At the DFT (r2SCAN) level, BaPtGe (P213) shows a reflectance (450 nm) of 46 %, a reflectance (550 nm) of 45 %, a reflectance (633 nm) of 41 % and a reflectance (650 nm) of 41 %.
According to DFT (r2SCAN), CaPt2Zn2 intermetallic (I4/mmm, #139) has a reflectance (450 nm) of 59 %, a reflectance (550 nm) of 63 %, a reflectance (633 nm) of 64 % and a reflectance (650 nm) of 64 %.
At the DFT (r2SCAN) level, ZrTi2Ni9 intermetallic (R3m, #160) shows a reflectance (450 nm) of 65 %, a reflectance (550 nm) of 66 %, a reflectance (633 nm) of 61 % and a reflectance (650 nm) of 61 %.
According to DFT (r2SCAN), Zr2AgAl3 intermetallic (R-3m, #166) has a reflectance (450 nm) of 49 %, a reflectance (550 nm) of 50 %, a reflectance (633 nm) of 50 % and a reflectance (650 nm) of 51 %.
According to DFT (r2SCAN), MgCrSe2 (magnesium chromium selenide) (P4/mmm, #123) has a reflectance (450 nm) of 18 %, a reflectance (550 nm) of 14 %, a reflectance (633 nm) of 7 % and a reflectance (650 nm) of 6 %.
According to DFT (r2SCAN), Ti2Nb2In (C2/m) has a reflectance (450 nm) of 55 %, a reflectance (550 nm) of 57 %, a reflectance (633 nm) of 57 % and a reflectance (650 nm) of 57 %.
According to DFT (r2SCAN), MgZn7Ga12 (R-3) has a reflectance (450 nm) of 85 %, a reflectance (550 nm) of 84 %, a reflectance (633 nm) of 85 % and a reflectance (650 nm) of 85 %.
According to DFT (r2SCAN), WRuB4 (P-6m2) has a reflectance (450 nm) of 46 %, a reflectance (550 nm) of 42 %, a reflectance (633 nm) of 41 % and a reflectance (650 nm) of 41 %.
At the DFT (r2SCAN) level, calcium diazenide (CaN2) (I4/mmm, #139) shows a reflectance (450 nm) of 58 %, a reflectance (550 nm) of 47 %, a reflectance (633 nm) of 62 % and a reflectance (650 nm) of 63 %.
At the DFT (r2SCAN) level, Ti2MnCu (Fm-3m) shows a reflectance (450 nm) of 53 %, a reflectance (550 nm) of 51 %, a reflectance (633 nm) of 55 % and a reflectance (650 nm) of 56 %.
At the DFT (r2SCAN) level, La2Mg3Ni2Ga intermetallic (Cm, #8) shows a reflectance (450 nm) of 59 %, a reflectance (550 nm) of 59 %, a reflectance (633 nm) of 59 % and a reflectance (650 nm) of 58 %.
At the DFT (r2SCAN) level, CaMn4P12 (calcium manganese phosphide) (Im-3, #204) shows a reflectance (450 nm) of 47 %, a reflectance (550 nm) of 45 %, a reflectance (633 nm) of 43 % and a reflectance (650 nm) of 43 %.
At the DFT (r2SCAN) level, HfZrIr2 intermetallic (Cmcm, #63) shows a reflectance (450 nm) of 46 %, a reflectance (550 nm) of 50 %, a reflectance (633 nm) of 52 % and a reflectance (650 nm) of 53 %.
According to DFT (r2SCAN), L12 Rh3Ta has a reflectance (450 nm) of 60 %, a reflectance (550 nm) of 64 %, a reflectance (633 nm) of 59 % and a reflectance (650 nm) of 57 %.
According to DFT (r2SCAN), Zr3NiP2 (Pnma) has a reflectance (450 nm) of 46 %, a reflectance (550 nm) of 49 %, a reflectance (633 nm) of 49 % and a reflectance (650 nm) of 50 %.
According to DFT (r2SCAN), PdO2 (P42/mnm) has a reflectance (450 nm) of 38 %, a reflectance (550 nm) of 34 %, a reflectance (633 nm) of 26 % and a reflectance (650 nm) of 26 %.